First-principles data

Calculations on YRh2InGe [P4/nmm] with DFT (r2SCAN) yield an average DOS within approximately ±0.2 eV of the Fermi level of 0.523 states/eV per atom.